Computed values

Re (rhenium) [P6_3/mmc], self-supporting film (orientation (10-11), thickness 0.42 nm), 4-atomic-layer slab, Re-terminated on both sides with an unrelaxed first interlayer spacing of 0.35 Å
functional: PBEsol on rescaled r²SCAN geometries
remark: not checked against measurements
E − E_bulk per atom at 0 K: 1.585 eV/atom
effective surface energy γ_eff at 0 K (excess energy per nominal area): 3.66 J m-2